DFT results

crystal	system	theory	remark	result
isolated slab with 4 metal-atom layers built from bulk ferroelectric Pca21 Hf0.5Zr0.5O2 in the (001) orientation	polar c axis, layer-by-layer Hf/Zr ordering, 2 adsorbed H2O per face per 26 Å² surface unit cell	HSE06 on r2SCAN+rVV10 geometries	the same calculation in r2SCAN+rVV10 missed its lab check; includes the effect of the field from its faces' net charge; it may have no barrier to the lower form; rough, as the bare film leaves this phase; only metastable	[E(slab + n H2O) − E(bare slab) − n E(H2O)]/n -1.048 eV
isolated slab with 6 metal-atom layers built from bulk P42/nmc ZrO2 in the (001) orientation	Miller indices refer to a 3.6 × 3.6 × 5.2 Å cell, 1 O per 26 Å² cell on each surface replaced by 2 Cl each	one-shot HSE06 on r2SCAN+rVV10 orbitals and geometries	not checked against measurements; the bare film is only metastable; it may have no barrier to the lower form; only metastable	E(products) − E(reactants) per O replaced by 2 Cl when the clean slab reacts with HCl and liberates H2O -0.150 eV; ionisation potential shift relative to the clean slab (measured from the bulk valence band maximum, averaged over the two faces) 1.31 eV